Simulation summary

Within hybrid DFT (HSE06), tetragonal Sr2OTe [P4/nmm, #129] (at a pressure of 8 GPa) is found to have a calculated Eg of 2.50 eV.

Within DFT (r2SCAN), cubic ordered Hf0.5Zr0.5Mn2 [F-43m, #216] (++−− spin pattern) (remark: doubtful) is found to have a cell volume per atom of 16.0 Å3/atom.

Within DFT (r2SCAN), tetragonal LiAgGa2Se4 [I-4, #82] is found to have a stiffness matrix element C13 of 40.61 GPa, a stiffness matrix element C33 of 60.34 GPa, a stiffness matrix element C44 of 26.84 GPa, a Poisson's ratio (Voigt–Reuss–Hill average) of 0.322, an isotropic aggregate VP of 3.848 km s⁻¹ and a S-wave velocity of the polycrystalline material of 1.970 km s⁻¹.

Ca4Ti3O10 [I4/mmm] was studied in DFT (r2SCAN), where its electron effective mass m* equals 0.64 m_0.

Within DFT (r2SCAN), trigonal CdPtF6 [P-31c, #163] is found to have a ΔHf of -1.92 eV per atom.

monoclinic CaNbVO6 [Cm, #8] was studied in r2SCAN+rVV10, where its median optical transition energy equals 6.660 eV.

Within hybrid DFT (HSE06), monoclinic MgCdHg4S6 [Cm, #8] (-1.6% [100] uniaxial strain) is found to have a calculated Eg (direct) of 1.343 eV, an E(ε) − E(0) of 1.058 meV atom⁻¹ and a σ_uniaxial (tensile > 0) of -0.802 GPa.

Within DFT (r2SCAN), triclinic Zr2VCo2Cu [P1, #1] is found to have a ΔHf of -0.14 eV per atom.

V2Pt2S6TeSe [P1] (spins alternating (001) planes) was studied in HSE06+D3(BJ), where its maximum site-projected spin moment equals 1.035 μB and its relative energy vs. FM start equals 42.91 meV per V atom.

Within DFT (PBEsol), tetragonal CoIn2Ni9 [P4/mmm, #123] is found to have a cell volume per atom of 11.8 Å3/atom.

Within DFT (r2SCAN), hexagonal Pt2Te [P63/mmc, #194] is found to have a calculated Eg of 0.00 eV.

Within DFT (PBEsol), trigonal In4Bi [P-3m1, #164] is found to have a total-energy difference E − E_C2/m of 12.21 meV atom⁻¹.

tetragonal NbAu [P4/mmm, #123] was studied in DFT (r2SCAN), where its bulk modulus equals 192 GPa.

K2TaNbO6 [Cm] (+1% uniaxial strain along [001]) was studied in r2SCAN+D3(BJ)-ATM (remark: doubtful), where its mh* (harmonic average over directions) equals 1.652 m_0.

Within PET-OMat-S (machine-learned potential), trigonal SbSeBr [P3m1, #156] (P3m1-type order, 38% pairs of dissimilar atoms) (remark: doubtful: it includes the strain energy of another functional's geometry) is found to have a ΔHf of -0.49 eV per atom.

tetragonal ordered Ba0.5Sr0.5Te [P4/mmm, #123] was studied in PET-OMAD-S (machine-learned potential), where its GH equals 17.86 GPa, its Young's modulus (Voigt–Reuss–Hill average) equals 45.07 GPa, its stiffness matrix element C11 equals 54.13 GPa, its stiffness matrix element C12 equals 31.86 GPa, its stiffness matrix element C13 equals 8.57 GPa and its stiffness matrix element C33 equals 77.21 GPa.

tetragonal FePd5Sb [P4/mmm, #123] was studied in mBEEF, where its electronic density of states near the Fermi level (within about 0.4 eV) equals 0.387 states/eV per atom and its maximum site-projected spin moment equals 3.595 μB.

Ca2CdPBi [Cmc21] was studied in DFT (r2SCAN), where its calculated Eg equals 0.52 eV.

Within optPBE-vdW, tetragonal Ca2Ag5Al2 [P4/mmm, #123] (remark: without LO-TO splitting) is found to have a highest phonon wavenumber at q = 0 (without LO–TO splitting) of 310 cm^-1.

cubic BaNi4InO7 [F-43m, #216] (parallel spin configuration) was studied in DFT (PBEsol), where its cell volume per atom equals 12.5 Å3/atom.

Within DFT (r2SCAN), trigonal W2CrTe4Se2 [P3m1, #156] (non-spin-polarized) is found to have a calculated Eg of 0.00 eV.

rhombohedral As (under biaxial strain of -2.4% in the (0001) plane) was studied in DFT-LDA (remark: doubtful: it relaxed to a cell whose proportions differ from the given one's by over 8%), where its E(ε) − E(0) equals 11.23 meV atom⁻¹ and its avg. in-plane stress (+ = tension) equals -3.385 GPa.

Within DFT (PBEsol), tetragonal La6Cu2ZnAg3 [I4mm, #107] is found to have an electronic density of states near the Fermi level (within about 0.4 eV) of 1.050 states/eV per atom.

Within DFT (PBEsol), orthorhombic Ni8Al2P [Immm, #71] (+2.4% strain along [100], no Poisson relaxation) is found to have an electronic density of states near the Fermi level (within about 0.4 eV) of 0.766 states/eV per atom, an E(ε) − E(0) of 6.404 meV atom⁻¹ and a σ_uniaxial (tensile > 0) of 7.704 GPa.

Within hybrid DFT (HSE06), tetragonal RbMgAs [P4/nmm, #129] is found to have a calculated Eg (direct) of 1.839 eV, a GH of 17.66 GPa, a Young's modulus (Voigt–Reuss–Hill average) of 42.85 GPa, a stiffness matrix element C11 of 66.18 GPa, a stiffness matrix element C12 of 8.66 GPa and a stiffness matrix element C13 of 13.76 GPa.

hexagonal HfTe [P63/mmc, #194] was studied in MS2 (remark: doubtful), where its average Fermi velocity equals 3.671 10⁵ m/s.

triclinic VMo3Au2 [P1, #1] was studied in DFT-LDA, where its electronic density of states near the Fermi level (within about 0.2 eV) equals 0.736 states/eV per atom.

When MnP (Pnma) is measured, the formation enthalpy is -27 kcal/mol (298 K). Within DFT (PBEsol), orthorhombic MnP [Pnma, #62] is found to have a ΔHf of -0.74 eV per atom.

rhombohedral Sn2Hg2SeTe3 [R-3m, #166] (in the unit cell of Pb2Hg2SeTe3) was studied in DFT (r2SCAN), where its average distance from each atom to its closest neighbor equals 3.063 Å and its average distance from the Sn site to its 6 nearest neighbors equals 3.154 Å.

monoclinic Ag2YAsO4 [P2/m, #10] (in the unit cell of Na2YAsO4) was studied in LAK, where its electronic density of states near the Fermi level (within about 0.2 eV) equals 0.017 states/eV per atom.

hexagonal NbW3S4Se4 [P-6m2, #187] (under biaxial strain of -1% in the (0001) plane) was studied in TM, where its electronic density of states near the Fermi level (within about 0.4 eV) equals 0.238 states/eV per atom.

Within r2SCANh, tetragonal BaPbCl4 [P4/mmm, #123] is found to have a calculated Eg (direct) of 4.740 eV.